PET-MAD-S 1.6 (machine-learned potential) gives a sheet of HfSe3 a highest phonon frequency at q = 0 for the cell used in the calculation of 291.5 cm^-1. r2SCAN predicts that rock-salt AlN has a highest phonon frequency at q = 0 for the cell used in the calculation of 740.6 cm^-1. PET-OMat-S (machine-learned potential) gives MoNiSi4 in C2/m a highest phonon frequency at q = 0 for the cell used in the calculation of 418.7 cm^-1. PBE gives Si4GeC3 in P-43m a highest phonon frequency at q = 0 for the cell used in the calculation of 635.9 cm^-1 and a ΔE_mix vs. F-43m SiGe and F-43m SiC of 408.1 meV atom⁻¹.